{"formula": "YPdAs", "sg": "P63/mmc", "xc": "r²SCAN", "shortest Pd–As bond length [angstrom]": 2.48, "shortest Y–Pd bond length [angstrom]": 3.11}
{"formula": "Rb2SrCuCl5", "sg": "Cmc21", "xc": "r2SCAN+rVV10", "shortest Cu–Cl bond length [angstrom]": 2.27, "shortest Sr–Cl bond length [angstrom]": 2.81, "shortest Rb–Cl bond length [angstrom]": 3.19}
{"formula": "Sc6Sb2P", "sg": "P-62m", "xc": "r²SCAN", "shortest Sc–P bond length [angstrom]": 2.68, "shortest Sc–Sb bond length [angstrom]": 2.93}
{"formula": "cubic FeEuNaH6", "sg": "F-43m, No. 216", "xc": "r²SCAN", "shortest Fe–H bond length [angstrom]": 1.59, "shortest Eu–H bond length [angstrom]": 2.52, "shortest Na–H bond length [angstrom]": 2.52}